formula  space group  system  method  result
Ba8Mo8O33  P1  -  DFT-r2SCAN  formation energy -2.68 eV/atom
Mg2SbBr4  R-3m  -  vdW-DF3-opt2  formation energy -1.29 eV/atom
AlZn2(100) surface  I4/mmm  slab: large  the study of adsorption in BEEF-vdW (on RPBE's structures)  spread of the adsorption energy of Cl over BEEF-vdW's ensemble 0.18 eV; spread of the adsorption energy of OH over BEEF-vdW's ensemble 0.25 eV; spread of the adsorption energy of Cl less that of OH over BEEF-vdW's ensemble 0.15 eV
AcTe2  P21/c  -  r2SCAN+rVV10  formation energy -1.69 eV/atom